Calculated properties

When Mg2BeAs2 (P3m1) is calculated with hybrid DFT (HSE06), the computed electronic band gap is 1.65 eV. When La2O2NF (C2/m) is calculated with hybrid DFT (HSE06), the computed electronic band gap is 1.45 eV. When RbBaMg3As3 (P4/nmm) is calculated with r2SCAN+rVV10, the computed electronic band gap is 1.15 eV. We ran r2SCANh on Li4MgWO6 (C2) and found that its computed electronic band gap is 4.73 eV.